Simulation summary

Crystal  Symmetry  System  Method  Remark  Result
β-Ga2O3  C2/m  W on Ga's site, octahedral Ga site, charge +2, 1 unpaired electron, no free-carrier scattering, averaged over directions  HSE06 (partly with r2SCAN force constants) + T-matrix and Boltzmann transport  the same calculation in r2SCAN missed its lab check on dopants that give free carriers; the defect's scattering is probably a little low; leaves out scattering by the defect's spin or reorientation  defect concentration for a 10% reduction in lattice thermal conductivity at 300 K 3.7e+19 per cm³; defect concentration for a 50% reduction in lattice thermal conductivity at 300 K 6.8e+20 per cm³
indium gallium zinc oxide  R3m  point defect Y(Zn), orientationally averaged, ordered configuration, +1 charge state, without scattering by free carriers  PBEsol (partly with r2SCAN force constants) + T-matrix and Boltzmann transport  the same calculation in r2SCAN missed its lab check on dopants that give free carriers; the defect's scattering is probably a little low; the real, disordered material conducts heat much less well  defect concentration for a 50% reduction in lattice thermal conductivity at 300 K 9.3e+20 per cm³
wurtzite AlN  P63mc  Ce on Al's site, neutral, 1 unpaired electron, averaged over directions  HSE06 (partly with r2SCAN force constants) + T-matrix and Boltzmann transport  the same calculation in r2SCAN missed its lab check; leaves out scattering by the defect's spin or reorientation  defect concentration for a 10% reduction in lattice thermal conductivity at 300 K 1.5e+18 per cm³; defect concentration for a 50% reduction in lattice thermal conductivity at 300 K 3.5e+19 per cm³
rock-salt magnesia  -  point defect As(Mg), uncharged, spin magnetic moment 1 μ_B  PBEsol (partly with r2SCAN force constants) + T-matrix and Boltzmann transport  the same calculation in r2SCAN missed its lab check; leaves out scattering by the defect's spin or reorientation  defect concentration for a 10% reduction in lattice thermal conductivity at 300 K 1.6e+19 per cm³; defect concentration for a 50% reduction in lattice thermal conductivity at 300 K 2.4e+20 per cm³